Simulation summary

Formula, Symmetry, System, Theory, Result
orthorhombic Na4Au2PBi, Amm2, -, GW (G₀W₀@r2SCAN), theoretical E_g^dir 0.742 eV
tetragonal NiRh2HgC, P4/mmm, -, MS1, volume 12.9 A^3/atom
triclinic Sn3As2Se3S3, P1, -, DFT-HSE06, ΔH_f -0.23 eV per atom
tetragonal FeZnSb, P4/nmm, cell parameters taken from CuFeSb, DFT-PBEsol, magnetic moment 0.15 μB/atom
rhombohedral Al4InP3As2, R3m, -, GFN1-xTB (tight binding), volume 22.5 A^3/atom
tetragonal AlGaCaS4, P4/nbm, -, DFT-r2SCAN, lowest optical phonon frequency at Γ (imaginary shown as negative) 84.42 cm^-1; lattice thermal conductivity (κ_xx + κ_yy + κ_zz)/3 at 300 K 3.158 W/(m K); in-plane (⊥ c) lattice thermal conductivity at 300 K 1.962 W/(m K); lattice contribution to the c-axis thermal conductivity at 300 K 5.550 W/(m K); lattice thermal conductivity (κ_xx + κ_yy + κ_zz)/3 at 300 K with one isotope per element 3.184 W/(m K)
rhombohedral Cd5S2Se3, R3m, +0.5% biaxial strain parallel to (0001), DFT-r2SCAN, volume 27.6 A^3/atom
tetragonal NiCuNbTa, P4mm, -, HISS+SOC, theoretical bandgap energy 0.00 eV